Calculated properties

harmonic transition-state theory on RPBE//rev-vdW-DF2 predicts that the reaction WOCl4* → WCl4* + O* on Si-terminated tetragonal WSi2(112) precovered with 14.5 Si per nm² (1.24 nm² cell) (remark: the surface itself rearranges; the layer rearranges into a lower form than its reference; the barrier may be too high, as the path starts above the reactants' lowest state; the saddle has no imaginary mode on a rigid slab; the search may have missed a lower arrangement of the layer; further bonds break past the saddle) has a log10 k_fwd (s⁻¹) at 200 °C of 7.5, a log10 k_fwd (s⁻¹) at 300 °C of 8.5 and a log10 k_fwd (s⁻¹) at 400 °C of 9.1.
harmonic transition-state theory on r²SCAN+rVV10//rev-vdW-DF2 predicts that conversion of the ring species cyclo[C(O)CCHCHCHCH]* to cyclo[C(O)CCCHCHCH]* with release of H* onto Ir(100) (remark: the same calculation in rev-vdW-DF2 missed its lab check on barriers) has a log10 k_fwd (s⁻¹) at 200 °C of 8.3, a log10 k_fwd (s⁻¹) at 300 °C of 9.2, a log10 k_fwd (s⁻¹) at 400 °C of 9.9 and a lg(k_rev/s⁻¹) at 300 °C, site-normalised, unit coverages of 7.0.
harmonic transition-state theory on r²SCAN+rVV10//rev-vdW-DF2 gives the reaction AlH(CH3)Cl* → Al(CH3)Cl* + H* on Al/Cu-terminated θ-CuAl2(101) (remark: the same calculation in rev-vdW-DF2 missed its lab check on barriers) a log10 k_fwd (s⁻¹) at 200 °C of 13.0, a log10 k_fwd (s⁻¹) at 300 °C of 13.1, a log10 k_fwd (s⁻¹) at 400 °C of 13.1, a lg(k_rev/s⁻¹) at 300 °C, site-normalised, unit coverages of 10.0 and a log10 of the fraction of gas-phase collisions with the surface that lead to reaction at 300 °C of 0.0.
harmonic transition-state theory on rev-vdW-DF2 predicts that the reaction ScI3* + Si* → ScI2* + SiI* on Sc/Si-terminated ScSi(010) (axes c < a < b) (remark: this method missed its lab check on barriers; no saddle, and the path may rise further) has a lg(kf/s⁻¹) at 200 °C, site-normalised, unit coverages of -5.8, a lg(kf/s⁻¹) at 300 °C, site-normalised, unit coverages of -2.6, a lg(kf/s⁻¹) at 400 °C, site-normalised, unit coverages of -0.4 and a lg(k_rev/s⁻¹) at 300 °C, site-normalised, unit coverages of 9.8.
harmonic transition-state theory on RPBE//rev-vdW-DF2 predicts that dissociation of adsorbed AlClI3 into AlClI2* and I* on Al-terminated NiAl(100) (remark: an adsorbate has partly split) has a log10 k_fwd (s⁻¹) at 200 °C of 12.0, a log10 k_fwd (s⁻¹) at 300 °C of 12.1 and a log10 k_fwd (s⁻¹) at 400 °C of 12.1.
harmonic transition-state theory on r²SCAN+rVV10//rev-vdW-DF2 gives the reaction AlH3(N(CH3)3)* → AlH3* + N(CH3)3* on Ru(0001) precovered with 1.3 hfac per nm² (1.59 nm² cell, hfac: hexafluoroacetylacetonate) (remark: the same calculation in rev-vdW-DF2 missed its lab check on clean surfaces' barriers; it may split as it lands; may be too fast, as any rise to the separated fragments isn't counted) a log10 k_fwd (s⁻¹) at 200 °C of -7.3, a log10 k_fwd (s⁻¹) at 300 °C of -3.8 and a log10 k_fwd (s⁻¹) at 400 °C of -1.3.
harmonic transition-state theory on RPBE//rev-vdW-DF2 predicts that the reaction cyclo[CH2CH2CH2CH2CH2]* → cyclo[CH2CH2CH2CH2CH]* + H* on Al-terminated Ni2Al3(10-11) (remark: the reactant is unbound in this method, so this means little) has a log10 k_fwd (s⁻¹) at 200 °C of 1.3, a log10 k_fwd (s⁻¹) at 300 °C of 3.1 and a log10 k_fwd (s⁻¹) at 400 °C of 4.3.
harmonic transition-state theory on optB88-vdW//rev-vdW-DF2 predicts that MoF2* + H* → MoF* + HF* over the Mo/Si-terminated (110) face of tetragonal MoSi2 (remark: the same calculation in rev-vdW-DF2 missed its lab check on barriers; the saddle is only one stage's, and another may be higher; DFT didn't follow the whole path) has a lg(kf/s⁻¹) at 200 °C, site-normalised, unit coverages of -2.8, a lg(kf/s⁻¹) at 300 °C, site-normalised, unit coverages of 0.1, a lg(kf/s⁻¹) at 400 °C, site-normalised, unit coverages of 2.1 and a lg(k_rev/s⁻¹) at 300 °C, site-normalised, unit coverages of 11.3.
harmonic transition-state theory on RPBE//rev-vdW-DF2 predicts that the reaction SiH2F* → SiH2* + F* on Pt(111) (remark: only an estimate, as no saddle converged; further bonds break past the saddle) has a log10 k_fwd (s⁻¹) at 200 °C of -2.5, a log10 k_fwd (s⁻¹) at 300 °C of 0.2 and a log10 k_fwd (s⁻¹) at 400 °C of 2.2.
harmonic transition-state theory on optB88-vdW//rev-vdW-DF2 gives the Si-terminated HfSi(210) (axes b < c < a) step NH* + O* → OH* + N* (remark: the same calculation in rev-vdW-DF2 missed its lab check on barriers) a lg(kf/s⁻¹) at 200 °C, site-normalised, unit coverages of -5.5, a lg(kf/s⁻¹) at 300 °C, site-normalised, unit coverages of -2.3, a lg(kf/s⁻¹) at 400 °C, site-normalised, unit coverages of 0.0 and a lg(k_rev/s⁻¹) at 300 °C, site-normalised, unit coverages of 5.6.
harmonic transition-state theory on rev-vdW-DF2 predicts that the reaction CCHCCC* → CCHCC* + C* on Al/Ru-terminated RuAl(110) (remark: this method missed its lab check on barriers) has a log10 k_fwd (s⁻¹) at 200 °C of 2.3, a log10 k_fwd (s⁻¹) at 300 °C of 4.2, a log10 k_fwd (s⁻¹) at 400 °C of 5.5 and a lg(k_rev/s⁻¹) at 300 °C, site-normalised, unit coverages of -0.2.
harmonic transition-state theory on optB88-vdW//rev-vdW-DF2 gives the reaction MoCl3* → MoCl2* + Cl* on Si-terminated Mo3Si(110) precovered with 17.7 Si per nm² (1.35 nm² cell) (remark: the same calculation in rev-vdW-DF2 missed its lab check on clean surfaces' barriers; the surface itself rearranges; an adsorbed state may be short-lived; the search may have missed a lower arrangement of the layer) a log10 k_fwd (s⁻¹) at 200 °C of 11.1, a log10 k_fwd (s⁻¹) at 300 °C of 11.4, a log10 k_fwd (s⁻¹) at 400 °C of 11.6 and a lg(k_rev/s⁻¹) at 300 °C, site-normalised, unit coverages of 5.7.
harmonic transition-state theory on rev-vdW-DF2 predicts that the reaction Mo(PhMe)2* → Mo(cyclo[C(CH2)CHCHCHCHCH])(PhMe)* + H* on Mo(110) precovered with 9.1 CO per nm² (1.75 nm² surface supercell) (remark: this method missed its lab check on clean surfaces' barriers; may be too fast, as any rise to the separated fragments isn't counted) has a log10 k_fwd (s⁻¹) at 200 °C of 11.4, a log10 k_fwd (s⁻¹) at 300 °C of 11.7 and a log10 k_fwd (s⁻¹) at 400 °C of 12.0.
harmonic transition-state theory on optB88-vdW//rev-vdW-DF2 gives the reaction Hf(CH3O)(MeCp)2(NH2)* → Hf(CH3OH)(MeCp)2(NH)* on Hf/N-terminated HfN(100) (remark: the same calculation in rev-vdW-DF2 missed its lab check on barriers; the barrier may be far too high, as the path may not begin at the reactant's lowest pose) a log10 k_fwd (s⁻¹) at 200 °C of -17.7, a log10 k_fwd (s⁻¹) at 300 °C of -12.2 and a log10 k_fwd (s⁻¹) at 400 °C of -8.4.
harmonic transition-state theory on r²SCAN+rVV10//rev-vdW-DF2 gives *Ta(CH3)3Cl2 decomposition to *Ta(CH3)2Cl2 + *CH3 over the Al-terminated (110) facet of Al3Ta already covered by 17.9 Ta adatoms per nm² (1.4 nm² surface supercell) (remark: the same calculation in rev-vdW-DF2 missed its lab check on clean surfaces' barriers; it may split as it lands; may be too fast, as any rise to the separated fragments isn't counted; DFT didn't follow the whole path; further bonds break past the saddle) a log10 k_fwd (s⁻¹) at 200 °C of 9.2, a log10 k_fwd (s⁻¹) at 300 °C of 9.8 and a log10 k_fwd (s⁻¹) at 400 °C of 10.2.
harmonic transition-state theory on r²SCAN+rVV10//rev-vdW-DF2 gives the reaction Al(CH3)2(Cp)* → Al(CH3)(Cp)* + CH3* on Al/Cu-terminated η2-CuAl(001) (axes b < c < a) (remark: the same calculation in rev-vdW-DF2 missed its lab check on barriers) a log10 k_fwd (s⁻¹) at 200 °C of 11.4, a log10 k_fwd (s⁻¹) at 300 °C of 11.7, a log10 k_fwd (s⁻¹) at 400 °C of 11.9, a lg(k_rev/s⁻¹) at 300 °C, site-normalised, unit coverages of 13.1 and a log10 of the fraction of gas-phase collisions with the surface that lead to reaction at 300 °C of 0.0.
harmonic transition-state theory on r²SCAN+rVV10//rev-vdW-DF2 gives Ti(CH3)Cl3* dissociation to Ti(CH3)Cl2* + Cl* over Al-precovered, Al-terminated Al3Ti(110) (17.1 adatoms/nm²) (1.4 nm² surface supercell) (remark: the same calculation in rev-vdW-DF2 missed its lab check on clean surfaces' barriers; DFT didn't follow the whole path; may be too fast, as any rise to the separated fragments isn't counted) a log10 k_fwd (s⁻¹) at 200 °C of 10.8, a log10 k_fwd (s⁻¹) at 300 °C of 10.9, a log10 k_fwd (s⁻¹) at 400 °C of 11.0 and a log10 of the fraction of gas-phase collisions with the surface that lead to reaction at 300 °C of -1.5.
harmonic transition-state theory on rev-vdW-DF2 predicts that the reaction TiCpCl3* → Ti(cyclo[CCHCHCHCH])Cl3* + H* on Al-terminated γ-TiAl(110) precovered with 3.7 CH3CH(CH2)CH3 per nm² (1.37 nm² surface supercell) (remark: this method missed its lab check on clean surfaces' barriers; the surface itself rearranges; the layer rearranges into a higher form than its reference, and a lower one may exist; may include a further rebuilding of the surface; may be too fast, as any rise to the separated fragments isn't counted) has a log10 k_fwd (s⁻¹) at 200 °C of -5.8, a log10 k_fwd (s⁻¹) at 300 °C of -2.8, a log10 k_fwd (s⁻¹) at 400 °C of -0.6 and a log10 of the probability of reaction per impinging gas molecule at 300 °C, provided the layer does not block it of -15.9.
harmonic transition-state theory on rev-vdW-DF2 predicts that SiH2Cl2(ads) → SiH2Cl(ads) + Cl(ads) on Si-terminated CoSi2(111) at an EtCp precoverage of 3.4 nm⁻² (1.49 nm² surface supercell) (remark: this method missed its lab check on clean surfaces' barriers; the layer has a lower arrangement that the search missed; only an estimate, as no saddle converged) has a log10 k_fwd (s⁻¹) at 200 °C of -9.3, a log10 k_fwd (s⁻¹) at 300 °C of -5.5, a log10 k_fwd (s⁻¹) at 400 °C of -2.7 and a log10 of the probability of reaction per impinging gas molecule at 300 °C, provided the layer does not block it of -18.3.
harmonic transition-state theory on RPBE//rev-vdW-DF2 predicts that the reaction Al(N(CH3)2)2* → Al(N(CH3)2)* + N(CH3)2* on Al-terminated D023-ZrAl3(110) has a log10 k_fwd (s⁻¹) at 200 °C of 5.0, a log10 k_fwd (s⁻¹) at 300 °C of 6.5, a log10 k_fwd (s⁻¹) at 400 °C of 7.6 and a lg(k_rev/s⁻¹) at 300 °C, site-normalised, unit coverages of 6.9.
harmonic transition-state theory on r²SCAN+rVV10//rev-vdW-DF2 gives Ta(NH2)I4* → TaI4* + NH2* on the N-terminated ε-TaN(10-11) surface (remark: the same calculation in rev-vdW-DF2 missed its lab check on barriers; the barrier may be far too high, as the path may not begin at the reactant's lowest pose; only an estimate, as no saddle converged) a log10 k_fwd (s⁻¹) at 200 °C of 2.0, a log10 k_fwd (s⁻¹) at 300 °C of 4.0, a log10 k_fwd (s⁻¹) at 400 °C of 5.4 and a lg(k_rev/s⁻¹) at 300 °C, site-normalised, unit coverages of -1.0.
harmonic transition-state theory on rev-vdW-DF2 gives the reaction Zr(CH3O)(MeCp)2* → Zr(MeCp)2* + CH3O* on Si-terminated ZrSi2(021) (axes c < a < b) (remark: this method missed its lab check on barriers; the barrier may be far too high, as the top wasn't joined to the reactant; no saddle, as the path falls straight to the products) a log10 k_fwd (s⁻¹) at 200 °C of 3.4, a log10 k_fwd (s⁻¹) at 300 °C of 5.0, a log10 k_fwd (s⁻¹) at 400 °C of 6.1 and a lg(k_rev/s⁻¹) at 300 °C, site-normalised, unit coverages of -1.4.
harmonic transition-state theory on r²SCAN+rVV10//rev-vdW-DF2 gives the step Ni(CH2CHCH2)2* → Ni(CH2CHCH2)(CH2CHCH)* + H* on H-precovered NiSi(111) (Ni/Si termination, 2.6 H nm⁻²) (1.16 nm² surface supercell) (remark: the same calculation in rev-vdW-DF2 missed its lab check on clean surfaces' barriers; the layer rearranges into a higher form than its reference, and a lower one may exist; may be too fast, as any rise to the separated fragments isn't counted) a log10 k_fwd (s⁻¹) at 200 °C of 5.7, a log10 k_fwd (s⁻¹) at 300 °C of 6.9, a log10 k_fwd (s⁻¹) at 400 °C of 7.8 and a log10 of the probability of reaction per impinging gas molecule at 300 °C, provided the layer does not block it of 0.0.
harmonic transition-state theory on RPBE//rev-vdW-DF2 gives dissociation of adsorbed CH2CHCH into CHCHCH* and H* on Si-terminated Mo5Si3(110) a log10 k_fwd (s⁻¹) at 200 °C of 5.8, a log10 k_fwd (s⁻¹) at 300 °C of 7.1, a log10 k_fwd (s⁻¹) at 400 °C of 8.0 and a lg(k_rev/s⁻¹) at 300 °C, site-normalised, unit coverages of 6.3.